Simulation summary

compound; system; theory; remark; result
(2×1)-reconstructed silicon (100) surface with one chlorine atom bonded to each dimer atom; one impact of a neutral 5 eV Cl atom, incident along the normal, on a line that passes 1.91 Å from Si 1.2 Å below the top and 0.14 Å from Si 2.5 Å below the top, slab at 0 K, depths below the host's highest atom, negative above it; r2SCAN molecular dynamics; one trajectory, not a mean; projectile kinetic energy at 299.7 fs 0.68 eV
monolayer MoS2; one impact of a neutral 5 eV F atom, incident along the normal, aimed at a point 0.1 Å from the highest Mo atom, on a line that passes 1.77 Å from S at the top and 1.80 Å from S at the top, slab at 0 K, depths below the host's highest atom, negative above it; r2SCAN molecular dynamics; one trajectory, not a mean; "projectile kinetic energy at 1.2 fs 5.47 eV; projectile kinetic energy at 9.6 fs 5.55 eV; projectile kinetic energy at 18.1 fs 5.29 eV; projectile kinetic energy at 27.3 fs 3.37 eV; projectile kinetic energy at 48.3 fs 0.11 eV; projectile kinetic energy at 81 fs 0.37 eV"
monolayer WSe2; one impact of a neutral 25 eV Kr atom, incident along the normal, aimed at a point 0.1 Å from the highest W atom, on a line that passes 1.84 Å from Se at the top and 1.87 Å from Se at the top, slab at 0 K, depths below the host's highest atom, negative above it; r2SCAN molecular dynamics; one trajectory, not a mean; "projectile kinetic energy at 78.8 fs 0.92 eV; projectile kinetic energy at 114.7 fs 2.24 eV; projectile kinetic energy at 141.5 fs 3.09 eV; projectile kinetic energy at 164.7 fs 3.81 eV; projectile kinetic energy at 186.3 fs 4.04 eV"
(100)-oriented Si0.5Ge0.5 (2×1 surface reconstruction, termination of 1 Cl/dimer atom); one impact of a neutral 50 eV Ar atom, incident at 75° from the normal, on a line that passes 1.96 Å from Cl 2.0 Å above the top and 1.78 Å from Cl 1.9 Å above the top, slab at 0 K, depths below the host's highest atom, negative above it; r2SCAN molecular dynamics; one trajectory, not a mean; "projectile kinetic energy at 25.9 fs 50.10 eV; projectile kinetic energy at 30.1 fs 49.69 eV; projectile kinetic energy at 39.4 fs 46.97 eV; projectile kinetic energy at 51.4 fs 48.33 eV; projectile kinetic energy at 81.6 fs 47.60 eV; projectile kinetic energy at 112 fs 46.83 eV"
bare TiN(100); one impact of a neutral 15 eV Ar atom, incident along the normal, aimed at a point 0.1 Å from the middle of the widest gap between the top atoms, on a line that passes 1.40 Å from N at the top and 1.58 Å from N at the top, slab at 0 K, depths below the host's highest atom, negative above it; r2SCAN molecular dynamics; one trajectory, not a mean; "projectile kinetic energy at 66.1 fs 1.27 eV; projectile kinetic energy at 85.8 fs 3.11 eV; projectile kinetic energy at 102.6 fs 3.95 eV; projectile kinetic energy at 116.6 fs 4.10 eV; projectile kinetic energy at 130.7 fs 4.12 eV; projectile kinetic energy at 144.7 fs 4.11 eV"
amorphous SiO2 with Si-CH3 at a density of 4.1 nm⁻²; one impact of a neutral 25 eV Ar atom, incident along the normal, on a line that passes 1.54 Å from O 3.2 Å below the top and 1.40 Å from O 5.8 Å below the top, slab at 0 K, depths below the host's highest atom, negative above it; r2SCAN molecular dynamics; "the total energy wasn't well conserved; one trajectory, not a mean; a learned potential made the glass"; "projectile kinetic energy at 1.2 fs 25.02 eV; projectile kinetic energy at 7.1 fs 25.02 eV; projectile kinetic energy at 13 fs 25.02 eV; projectile kinetic energy at 18.9 fs 25.03 eV; projectile kinetic energy at 24.8 fs 25.04 eV; projectile kinetic energy at 30.7 fs 24.83 eV"
pristine W(110); one impact of a neutral 5 eV Cl atom, incident along the normal, on a line that passes 0.87 Å from W at the top and 0.84 Å from W 2.1 Å below the top, slab at 0 K, depths below the host's highest atom, negative above it; r2SCAN molecular dynamics; "the total energy wasn't well conserved; one trajectory, not a mean"; "projectile kinetic energy at 57.5 fs 6.04 eV; projectile kinetic energy at 68.4 fs 6.12 eV; projectile kinetic energy at 193.3 fs 4.94 eV; projectile kinetic energy at 318.4 fs 3.16 eV; projectile kinetic energy at 466.5 fs 1.51 eV; projectile kinetic energy at 699.8 fs 0.27 eV"